First-principles data

compound & symmetry & system & functional & remark & result \\
\hline
InAuS3 & Cc & +1.5% biaxial strain in the (001) plane & AM05 & - & effective mass of electrons 0.76 mₑ \\
Cu2InAlO4 & C2/m & +0.5% biaxial strain in the (001) plane & PBEsol & doubtful & hole conductivity effective mass (directional harmonic mean) 2.982 mₑ \\
ZnSc2S4 & Fd-3m & - & MACE-MPA-0 (machine-learned potential) & - & cell volume per atom 21.0 Å3/atom \\
monoclinic LaScBr$_4$Cl$_2$ & Pm, #6 & +1.5% uniaxial deformation along [001] & r2SCAN & - & calculated minimum direct band gap 2.789 eV \\
trigonal TiMo$_3$Fe$_8$ & P3m1, #156 & -1% uniaxial deformation along [0001] & LDA & - & density of states N(E) averaged over approximately E$_F$ ± 0.4 eV 1.365 states/eV per atom; ΔE vs. the undeformed cell 1.239 meV atom⁻¹; uniaxial normal stress (compression negative) -3.901 GPa \\
PdNiGeSi & Pmn21 & +2.25% shear strain between [100] and [010] & PET-MAD-S 1.6 (machine-learned potential) & - & ΔE vs. the undeformed cell 1.782 meV atom⁻¹; τ 1.816 GPa \\
HfZrTi2N4 & Pmmm & +1.6% biaxial strain in the (010) plane, other dimensions held & r2SCAN & without LO-TO splitting & top zone-centre optical mode 573 cm^-1 \\
trigonal CdHgZnTe$_3$ & P3m1, #156 & - & Stillinger-Weber (force field) & - & modulus of rigidity (Hill average) 18.21 GPa; polycrystalline Young's modulus (Hill) 48.34 GPa; elastic stiffness c11 77.04 GPa; elastic stiffness c12 35.75 GPa; elastic stiffness c13 31.15 GPa; elastic stiffness c33 70.72 GPa \\